[LDA] C2Cl16Si6 (No. 2), at 4.5 GPa (remark: doubtful): m_h* (harmonic average over directions) = 2.382 m0
[MS0] Ge3SnSe2Te2 (P4mm): m_h* (harmonic average over directions) = 0.060 m0
[PBEsol] alpha-AgGaO2 (R-3m), +2.25% biaxial strain in the (0001) plane, other dimensions held: m_h* (harmonic average over directions) = 0.854 m0, total energy per atom referenced to zero strain = 11.18 meV per atom, mean biaxial stress (tension positive) = 6.706 GPa
[r2SCAN] Pb2TiCaO6 (No. 99), on the lattice of BaTiPb2O6: m_h* (harmonic average over directions) = 0.857 m0
[PBEsol] CdMgSeTe (No. 160): m_h* (harmonic average over directions) = 0.246 m0, isotropic shear modulus μ (Hill approximation) = 13.96 GPa, VRH-averaged elastic modulus E = 37.77 GPa, c11 = 67.62 GPa, c12 = 34.32 GPa
[HSE06] monoclinic zirconia (remark: doubtful): m_h* (harmonic average over directions) = 2.461 m0
[r2SCAN] Na2H4InO4Br (P4/nmm), on the lattice of Na2H4InO4Cl (remark: doubtful: two programs disagree under PBEsol): m_h* (harmonic average over directions) = 1.331 m0
[mBJ] SnTi2PbO6 (No. 38) (remark: doubtful): m_h* (harmonic average over directions) = 0.796 m0
[r²SCAN+rVV10] Zn2HgP6F6 (C2/m): m_h* (harmonic average over directions) = 2.493 m0, isotropic shear modulus μ (Hill approximation) = 27.68 GPa, VRH-averaged elastic modulus E = 69.55 GPa, Voigt-Reuss-Hill Poisson ratio ν_VRH = 0.256
[PBEsol] ZrAl2BaO6 (No. 148) (remark: doubtful): m_h* (harmonic average over directions) = 2.120 m0
[rVV10] C3H12AlN (R3m) (remark: doubtful): m_h* (harmonic average over directions) = 3.197 m0
[LMBJ] HgZn3SSe3 (No. 6): m_h* (harmonic average over directions) = 0.480 m0